Calculated properties

compound; space group; functional; result
AgIn5S4Se4; P-42m; PBEsol; "shear modulus (Hill average) 14.63 GPa; Young's modulus (Hill average) 37.74 GPa; elastic constant C11 45.24 GPa; elastic constant C12 30.51 GPa; elastic constant C13 21.69 GPa; elastic constant C33 36.16 GPa"
Li2TiSe3; Imm2; MACE-MPA-0 (machine-learned potential); "shear modulus (Hill average) 10.32 GPa; Young's modulus (Hill average) 27.01 GPa; Poisson's ratio (Hill average) 0.308; longitudinal speed of sound in a polycrystal 3.439 km/s; transverse speed of sound in a polycrystal 1.811 km/s; elastic Debye temperature 202.8 K"
BaAg2Se2; I4/mmm; r2SCAN; "shear modulus (Hill average) 20.66 GPa; Young's modulus (Hill average) 54.83 GPa; elastic constant C11 92.27 GPa; elastic constant C12 28.71 GPa; elastic constant C13 36.62 GPa"
LuGaAl2S6; R3m; MACE-MPA-0+D3(BJ) (machine-learned potential); "shear modulus (Hill average) 29.67 GPa; Young's modulus (Hill average) 76.68 GPa; elastic constant C11 116.7 GPa; elastic constant C12 48.84 GPa; elastic constant C13 34.34 GPa; elastic constant C33 92.50 GPa"
Pd3InSnSe2; R-3m; PET-OMat-S (machine-learned potential); "shear modulus (Hill average) 26.27 GPa; Young's modulus (Hill average) 70.00 GPa; elastic constant C11 98.22 GPa; elastic constant C12 53.52 GPa; elastic constant C13 48.25 GPa; elastic constant C33 132.4 GPa"
CsRbBr4; C2/m; SG4; "shear modulus (Hill average) 2.85 GPa; Young's modulus (Hill average) 7.70 GPa; highest zone-centre vibration of the computed cell 214.7 cm⁻¹; energy of mixing from CsBr2 and RbBr2 in the C2/m structure 1.899 meV/atom; Poisson's ratio (Hill average) 0.351; longitudinal speed of sound in a polycrystal 1.915 km/s"
Pt2PdSn; P4/mmm; MACE-MPA-0 (machine-learned potential); "shear modulus (Hill average) 54.14 GPa; Young's modulus (Hill average) 147.8 GPa; highest zone-centre vibration of the computed cell 179.9 cm⁻¹; Poisson's ratio (Hill average) 0.364; longitudinal speed of sound in a polycrystal 4.072 km/s; transverse speed of sound in a polycrystal 1.880 km/s"
CdHg2Zn2Te5; Imm2; PET-OMAD-S (machine-learned potential); "shear modulus (Hill average) 15.63 GPa; Young's modulus (Hill average) 41.86 GPa; Poisson's ratio (Hill average) 0.339; longitudinal speed of sound in a polycrystal 3.096 km/s; transverse speed of sound in a polycrystal 1.528 km/s; elastic Debye temperature 161.2 K"
AgTlTe; P-6m2; PBEsol; "shear modulus (Hill average) 11.86 GPa; Young's modulus (Hill average) 32.08 GPa; energy relative to the Pnma structure 41.36 meV/atom; Poisson's ratio (Hill average) 0.353; longitudinal speed of sound in a polycrystal 2.489 km/s; transverse speed of sound in a polycrystal 1.187 km/s"
Cs2LiRhCl6; P-3m1; optB88-vdW; "shear modulus (Hill average) 10.09 GPa; Young's modulus (Hill average) 25.80 GPa; elastic constant C11 37.26 GPa; elastic constant C12 12.98 GPa; elastic constant C13 7.55 GPa"
LaPdNiP2; I-4m2; MACE-MPA-0 (machine-learned potential); "shear modulus (Hill average) 50.91 GPa; Young's modulus (Hill average) 135.2 GPa; elastic constant C11 198.8 GPa; elastic constant C12 79.12 GPa; elastic constant C13 108.6 GPa; elastic constant C33 186.8 GPa"
Mo2RuNi; Cmmm; MACE-MPA-0 (machine-learned potential); "shear modulus (Hill average) 92.41 GPa; Young's modulus (Hill average) 246.9 GPa; energy relative to the P4/mmm structure 36.44 meV/atom; Poisson's ratio (Hill average) 0.336; longitudinal speed of sound in a polycrystal 5.998 km/s; transverse speed of sound in a polycrystal 2.981 km/s"
In8PAs5Sb2; R3m; PET-OMAD-S+D3(BJ) (machine-learned potential); "shear modulus (Hill average) 22.99 GPa; Young's modulus (Hill average) 60.65 GPa; elastic constant C11 90.91 GPa; elastic constant C12 39.01 GPa; elastic constant C13 35.38 GPa; elastic constant C33 101.4 GPa"
NbMo; Pm-3m; PET-OMAD-S (machine-learned potential); "shear modulus (Hill average) 56.79 GPa; Young's modulus (Hill average) 155.7 GPa; elastic constant C11 320.1 GPa; elastic constant C12 141.9 GPa; elastic constant C44 41.65 GPa; Poisson's ratio (Hill average) 0.371"
In3Ga3Sb2As3P; Cm; PBEsol; "shear modulus (Hill average) 29.59 GPa; Young's modulus (Hill average) 75.52 GPa; highest zone-centre vibration of the computed cell 324.8 cm⁻¹; energy of mixing from In3Ga3Sb2P4 and In3Ga3Sb2As4 in the Cm structure 4.620 meV/atom; Poisson's ratio (Hill average) 0.276; Vickers hardness (empirical estimate) 4.468 GPa"
Hg3Se2Te; Pmm2; PBEsol; "shear modulus (Hill average) 13.78 GPa; Young's modulus (Hill average) 37.72 GPa; Poisson's ratio (Hill average) 0.368; longitudinal speed of sound in a polycrystal 2.872 km/s; transverse speed of sound in a polycrystal 1.312 km/s; elastic Debye temperature 140.6 K"